α-cristobalite SiO2(101) with 4.9 NH2 per nm², etch step (*O)SiF3 + HF(g) + H2O(g) → *OH + H2O(g) + SiF4(g) (HF breaking the last Si-O back bond, with H2O as the proton's relay; once the site has reacted with 2 HF), 1.63 nm² cell by r²SCAN+rVV10 (remark: not checked against measurements; a better way to the gas may need less; the surface is metastable, as it has a lower form) -> energy required to desorb both gaseous products 1.02 eV
NH₂/NH₃-terminated GaN(0001) (3:1 ratio, one ligand on every top Ga), etch step *Ga + *NH2 + HF(g) + H2O(g) → *Ga-F + H2O(g) + NH3(g) (HF turning NH2 into NH3, with H2O as the proton's relay), periodic surface cell, 1.05 nm² in area by HSE06-D3(BJ)//r²SCAN+rVV10 (remark: not checked against measurements; includes a rearrangement after desorption; the polar slab has an unscreened field) -> E_des of both gaseous products -1.12 eV